| compound | system | theory | remark | result |
|---|---|---|---|---|
| third transition state for cleavage of the Ta-O bond of TaO(OH)2-OTaO(OH)2, a cluster model of Ta2O5, by HF2⁻ in the presence of NH4⁺ in aqueous solution | 3 further explicit waters, etchant at 1 mol/L, its parts already together, a path on which the metal first binds the new group; at this point: 2 H transfers | ωB97M-V/SMD//B3LYP-D4 | - | Ta–O(leaving group) Wiberg bond index 0.69; IAO charge on the central Ta atom 2.05 e; IAO charge on the leaving O -0.84 e |
| deposition of TiSi2(s) from TiBr4(g) and 6 SiH2I2(g), releasing 4 SiBrI3(g) and 6 H2(g) | - | ωB97M-V with measured sublimation enthalpies and rev-vdW-DF2's formation energy of the solid | this method missed its lab check | enthalpy change of the reaction at 298 K -1.11 eV |
| gas-phase formation of RuHCl(PF3)4 and H2 from RuH2(PF3)4 and HCl by protonolysis | - | PBE0-D3(BJ)//ωB97X-D3(BJ) (ωB97X-V for some structures) | the same calculation in ωB97M-V missed its lab check on activation energies | enthalpic barrier at 298 K from infinitely separated reactants along the singlet reaction path 156.9 kJ/mol |
| amorphous In-Ga-Zn oxide (In:Ga:Zn = 3:2:1) | O atom (bonded to 3 In at 2.11 to 2.15 Å), defect-free, quenched sample 3 | r2SCAN with semicore states | such values missed their lab check; a learned potential made the glass | ¹⁷O quadrupolar coupling constant C_Q 5.08 MHz |
| Y_1 on Ta(110) | - | PBEsol | the same calculation in r2SCAN+rVV10 missed its lab check on metal adatoms | adsorption energy relative to the free atom (negative = bound) -5.199 eV |
| the reaction MoF6* + Al* → MoF5* + AlF* on Mo(321) precovered with 5.4 Al per nm² | 1.11 nm² cell | harmonic transition-state theory on optB88-vdW//rev-vdW-DF2 | the same calculation in rev-vdW-DF2 missed its lab check on clean surfaces' barriers; a lower minimum lies just before the saddle; may be too fast, as any rise to the separated fragments isn't counted; further bonds break past the saddle | log₁₀(k_1/s⁻¹), forward step, per site with θ = 1 for each adsorbed reactant, T = 200 °C 11.1; log₁₀(k_1/s⁻¹), forward step, per site with θ = 1 for each adsorbed reactant, T = 300 °C 11.4; log₁₀(k_1/s⁻¹), forward step, per site with θ = 1 for each adsorbed reactant, T = 400 °C 11.7 |
| amorphous SiO2 with 4.1 F per nm² | ligand transfer F* + Zn(CH3)2 → CH3* + ZnF(CH3), which hands CH3 to a top Si atom (originally bonded to 3 O and 1 F), 1.45 nm² cell | ωB97M-V//r2SCAN+rVV10 with a CCSD(T) cluster correction | r2SCAN+rVV10 missed its lab check on barriers; one patch of a glass that a learned potential made; the surface is metastable, as it has a lower form | E_a from the adsorbed state 1.56 eV; E_TS relative to the separated reactants 1.16 eV; reverse barrier from the adsorbed products 1.24 eV; overall barrier including desorption (largest rise from any state to a later one) 1.56 eV |
| clean monoclinic HfO2(001) surface | etch step *HfCl2 + HCl(g) → *HfCl2-Cl + H (on 1 O), where Cl is shared with Hf (HCl splitting its H-Cl bond; once the site has reacted with 2 HCl), 1.06 nm² supercell | rev-vdW-DF2//r2SCAN+rVV10 | not checked against measurements; the surface is metastable, as it has a lower form | E(product) − E(separated reactants) -0.86 eV |
| SiHCl3 adsorbed on Ni-terminated δ-Ni2Si(100) (axes b < a < c) precovered with 2.9 CH2CHCH2 per nm² | 1.05 nm² cell | r2SCAN+rVV10//rev-vdW-DF2 | the same calculation in rev-vdW-DF2 missed its lab check on clean surfaces; the layer rearranges into a higher form than its reference, and a lower one may exist; a pose with a barely broken bond is lower; an adsorbed state may be short-lived | adsorbate binding energy (negative = attractive) -0.74 eV |
| NH2/NH-terminated β-Si3N4(0001) (6.0 and 6.0 nm⁻², respectively) | reaction NH2* + aniline → NHPh* + NH3 (surface group's replacement), cell area 1.50 nm² | transition-state theory on HSE06-D3(BJ)//r2SCAN+rVV10 | not checked against measurements | log10(k_f/s⁻¹) at 100 °C starting from the adsorbed pre-reaction complex -17.2; log10(k_f/s⁻¹) at 200 °C starting from the adsorbed pre-reaction complex -11.0; log10(k_f/s⁻¹) at 300 °C starting from the adsorbed pre-reaction complex -6.9; log10(k_f/s⁻¹) at 400 °C starting from the adsorbed pre-reaction complex -4.0 |
| clean (0001) face of Al2O3 in the alpha phase | surface Al atom (bonded to 3 O, and to N of the adsorbate; 0.5 Å above the adsorbate-free surface's top heavy atom) beside the adsorbed product of the step SiH3* → SiH2* + H* (earlier: SiH3(NiPr2) dissociates at its bond to NiPr2), θ = 0.73 nm⁻² | HSE06 ΔSCF on r2SCAN+rVV10 geometries | its lab check passed, but had no case like this; the product may have lower forms | XPS chemical shift of Al 2p3/2 from the substrate component -0.28 eV |
| gas-phase reaction Mo((CH3)3CN)2(N(CH3)2)2 + SiH3OH → Mo((CH3)3CN)2(N(CH3)2)(OSiH3) + HN(CH3)2 | second reactant: a molecular model of a lone silanol, in its smallest model; surface modeled: silica | ωB97X-D3(BJ) | - | Δ_rS(298 K, 1 bar) -8.7 J/(mol K); zero-point energy correction to the reaction enthalpy 7.5 kJ/mol |
| missing O atom near the interface of amorphous La2O3 with amorphous SiO2 | at a depth of 5.8 Å in amorphous SiO2 from interface 2, 2-fold coordinated by Si, E_F = E_VBM of a-La2O3, relative to molecular O2 | HSE06 | one site in one model; not checked against measurements | formation energy for a defect charge of +1 4.50 eV; formation energy for a defect charge of 0 5.80 eV |
| interstitial C near the SiO2/4H-SiC interfaces on both polar faces (model 3) | 3.6 Å into the 4H-SiC from interface 2, the C face, (000-1), of 4H-SiC against SiO2, bonded to 1 C + 3 Si at charge +2, bonded to 1 C + 3 Si at charge -2, Fermi level at the VBM of 4H-SiC, against graphite | r²SCAN | one site in one model; includes a wider rearrangement of the stack; not converged with the cell's size; its depth differs with its charge; not checked against measurements | formation energy for a defect charge of -2 9.17 eV |
| bare Si0.5Ge0.5(100), with buckled dimers (p(2×2)) | N atom (bonded to 2 C and Hf; one of 2 alike) of intact adsorbed Hf(NMe2)4, coverage 0.82 per nm² | r2SCAN ΔSCF on r2SCAN+rVV10 geometries | its lab check passed, but had no case like this; one random arrangement of the alloy; a bond of the surface opens | E_B(N 1s) (adsorbate-free surface E_vac = 0, calibrated to one experimental line) 402.98 eV |
| Si–H bond-breaking reaction of SiH(GeH3)(OH)–H, a cluster model for SiGe, with OH⁻(aq) | with 3 extra explicit water molecules and 1 M etchant, via an associative route | PBE0-D3(BJ)/SMD//B3LYP-D4 | this method missed its lab check; the change with temperature is unreliable | lg(k/s⁻¹) per bond from Eyring theory at 80 °C and c(etchant) = 1 mol/L 3.7 |